DFT results

* As1 S1 Sc1 [Pnma, No. 62]: DFT-r2SCAN density 4.26 g/cm³, energy above competing phases 111 meV/atom, cohesive energy 4.75 eV/atom